Within r²SCAN+D3(BJ), hexagonal ScInAl (P-6m2) is found to have a heat of formation of -0.44 eV/atom. Within HSE06 hybrid DFT, tetragonal Rh$_4$NiIn$_5$(110) (P4/mmm) (thickness t = 6.6 Å) (remark: doubtful) is found to have a mean density of states in a window of roughly ±0.2 eV centred on E$_F$ of 0.354 states/eV per atom. Within DFT-LDA, tetragonal Mg$_5$Au$_3$ (I4/mcm) is found to have a mean density of states in a window of roughly ±0.4 eV centred on E$_F$ of 0.263 states/eV per atom. Within DFT (PBEsol), the (11-20) surface of PrAlH6 (R-3m) (15.7 Å film) is found to have a maximum spin magnetic moment on a single atom of 1.846 μB. tetragonal Ta$_4$Rh(110) (I4/m) (thickness t = 10.1 Å) was studied in MS1, where its mean density of states in a window of roughly ±0.2 eV centred on E$_F$ equals 1.232 states/eV per atom. trigonal NaGeBiTe$_3$(11-20) (P3m1) (thickness t = 4.3 Å) was studied in DFT (PBEsol), where its surface energy equals 0.26 J m-2. Within N12, the neutral nitrogen interstitial (N$_\text{i}$) in orthorhombic LaScC (Pmmn) (36-atom supercell, referenced to the pure elements) (remark: doubtful: it includes the strain energy of another functional's geometry) is found to have an E$_f$ of -2.01 eV. tetragonal Mn$_2$FePtNi$_2$ (P4mm) was studied in DFT (PBEsol), where its total magnetic moment per atom equals 1.95 μB/atom.